Calculated properties

When KZn₄P₃ [No. 166] is calculated with r2SCAN meta-GGA, the formation energy is -0.41 eV per atom.

We ran Meep, on r2SCAN on La2Zn6Ge3 [P-62m] and found that its extinction ratio of the wire-grid polariser at a wavelength of 365 nm is 34.7 dB and its transmission of the wire grid at 365 nm is 68 %.

We ran HSE06 hybrid DFT on Cs$_2$Sr(CO$_3$)$_2$ [R$\bar{3}$m, #166] and found that its theoretical smallest direct band-gap energy E$_g$,dir is 6.27 eV.

We ran r2SCAN0 on Tl$_3$F$_5$ [Pnma, #62] (remark: without LO-TO splitting) and found that its maximum zone-center phonon frequency (no LO-TO splitting) is 448 cm-1.

When Ti$_3$Ge [Cmcm, #63] is calculated with r2SCAN meta-GGA, the incompressibility is 131 GPa.

When Y$_5$Bi$_4$Se [I4/m, #87] is calculated with r2SCAN+rVV10, for the best-conducting or the mean polarisation, the first plasmon energy E$_p$ (best-conducting or mean polarisation) is 0.81 eV.

When Sr9Ni7O21 [R-3c] is calculated with r2SCAN+U, the ρ$_{calc}$ is 5.49 g/cc and the energy relative to the most stable decomposition products is 3 meV/atom.

When the Mg$_4$Nb$_2$O$_9$ (10$\bar{1}$4) surface [P$\bar{3}$c1, #165] is calculated with r2SCAN meta-GGA, the surface formation energy is 1.29 J m⁻².